Simulation summary

Cs2Rb2P2O7 (C2/m, monoclinic) by DFT (r2SCAN) -> electron mass (at 20° from the normal to the bc plane) 0.41 m_e, electron mass (along b) 0.44 m_e, electron mass (at 20° from c) 0.53 m_e
BaPd6In6 (Immm) by DFT (r2SCAN) -> unscreened plasma energy of free electrons 3.85 eV, least unscreened plasma energy over polarisations 2.76 eV, lowest plasmon 11.67 eV, plasmonic quality −ε1/ε2 at 633 nm 0.27, sunlight absorbed by an opaque piece 34 %, daylight through a 10 nm film 27 %
Zr5GaSb3 (P6_3/mcm, hexagonal) by DFT (r2SCAN) -> electrons per atom (filled shells, Zr 4d) 3.3, band centre from the Fermi level (filled shells, Zr 4d) -2.24 eV, electrons per atom (filled shells, Ga 4s) 1.1, band centre from the Fermi level (filled shells, Ga 4s) -6.89 eV, electrons per atom (filled shells, Ga 4p) 2.2, band centre from the Fermi level (filled shells, Ga 4p) -2.80 eV
YPdAuZn (R3m, rhombohedral) by DFT (r2SCAN) -> wavelength (dip in reflectance) 400 nm, reflectance (dip in reflectance) 40 %
Sr3CaAg (Cm, monoclinic) by DFT (r2SCAN) -> nearest neighbours (Ca–Ag) 3.16 Å, nearest neighbours (Sr–Ag) 3.25 Å, nearest neighbours (Sr–Sr) 4.05 Å
Al4Si2O8(OH)F3 (Pc, monoclinic) by DFT (r2SCAN) -> nearest neighbours (H–O) 0.96 Å, nearest neighbours (Si–O) 1.63 Å, nearest neighbours (Al–F) 1.79 Å, nearest neighbours (Al–O) 1.81 Å
MgFe4(PO4)4 (P-1) by r2SCAN+U -> energy above hull 85 meV/atom, density 3.08 g/cm³
YScCu2Ga2 (P-3m1, trigonal) by DFT (r2SCAN) -> field gradient Vzz (Y) -4.53 ×10²¹ V/m², field gradient's asymmetry (Y) 0.00, field gradient Vzz (Sc) 0.53 ×10²¹ V/m², field gradient's asymmetry (Sc) 0.00, quadrupole coupling size (Sc) 2.85 MHz, highest NQR line (Sc) 0.610 MHz
Y3PtZn3Si2 (P-62m, hexagonal) by DFT (r2SCAN) -> permittivity at 633 nm (ε1) 8.0, permittivity at 633 nm (ε2) 20
Hg2AuInS4 (I-42m, tetragonal) by r2SCAN+rVV10 -> formation energy -0.3 eV/atom
Sc5AsSe5 (C2/m, monoclinic) by DFT (r2SCAN) -> field gradient Vzz (As) 2.06 ×10²¹ V/m², field gradient's asymmetry (As) 0.46, quadrupole coupling size (As) 15.5 MHz, highest NQR line (As) 8.03 MHz
KCuTiTeSe2 (Cmcm, orthorhombic) by r2SCAN+rVV10 -> states at the Fermi level 0.12 per eV per atom
CsAg2IBr2 (P21/m) by r2SCAN+rVV10 shifted to the HSE06 gap -> refractive index at 589 nm (along b) 2.01, refractive index at 589 nm (at 38° from c) 2.02, refractive index at 589 nm (at 20° from a) 2.09
BaPtZn2Sn (I4mm, tetragonal) by DFT (r2SCAN) -> resistivity times mean free path along worst axis 23.5 ×10⁻¹⁶ Ω m²
Sr13Al6Si8O (C2/m, monoclinic) by DFT (r2SCAN) -> field gradient Vzz (O) 4.27 ×10²¹ V/m², field gradient's asymmetry (O) 0.73, quadrupole coupling size (O) 2.64 MHz, highest NQR line (O) 0.732 MHz
Y4MgV3O12 (P-1, triclinic) by r2SCAN+U -> electrons per atom (filled shells, Y 4d) 1.2, band centre from the valence band top (filled shells, Y 4d) -4.66 eV, electrons per atom (filled shells, V 3d) 3.1, band centre from the valence band top (filled shells, V 3d) -3.04 eV, electrons per atom (filled shells, O 2p) 5.0, band centre from the valence band top (filled shells, O 2p) -4.12 eV